Computed values

Crystal; Case; Functional; Remark; Initial-state energy (molecule next to the bond) referenced to the free gas and the bare glass [eV]
BPSG oxide with atomic ratios B/Si = 3/14 and P/Si = 2/14 (simulation cell Si28B6P4O75); reaction B-O + NH3 → B-NH2 + H-O of one molecule with one B-O bond, at one 1.37 Å bond picked as typical, with the attacked B bonded to 3 O, and the leaving O to 1 B and 1 Si at an angle of 138° to the bond; r2SCAN on r2SCAN+rVV10 geometries; "not checked against measurements; the glass is a bond-switching model"; -0.46